Computed values

MACE-MPA-0 (machine-learned potential) run on V₂MoO₈ (space group No. 1), Cm-type ordering (remark: doubtful: a label or description may not fit the structure that was computed) finished: energy relative to the ordered Cmm2 structure = 33.89 meV atom⁻¹
r2SCAN meta-GGA run on Ga₂In₂P₃As (space group No. 119) finished: energy relative to the ordered Cmm2 structure = 13.36 meV atom⁻¹